Calculated properties

| formula | symmetry | case | theory | strain energy [meV per atom] | σ_uniaxial (tensile > 0) [GPa] |
|---|---|---|---|---|---|
| beta-Ga2O3 | C2/m | +2% uniaxial strain along [010] | SevenNet-0+D3(BJ) (machine-learned potential) | 2.877 | 4.241 |
| Sn4S7Se | No. 8 | -2% [001] uniaxial strain | PBE+D3(BJ) | 3.310 | -2.285 |